Simulation summary

DFT-r2SCAN predicts that O15Ta2V4 [P4/n, tetragonal] has a computed minimum direct band gap of 1.63 eV.
DFT-r2SCAN gives Ce3Zr9C8N4 [Pmm2] a Wulff area fraction of the main facet family of 59 % and a flatness of the equilibrium crystal shape of 2.24.
DFT-r2SCAN gives N40PdTi39 [I4/m, tetragonal] an elastic shear modulus of 188 GPa and an elastic modulus (E) of 465 GPa.
DFT-r2SCAN gives Vac_{B}^× in BCHf2 [Cmcm, orthorhombic] a change in total supercell magnetisation on introducing a vacancy of 0.00 Bohr magnetons.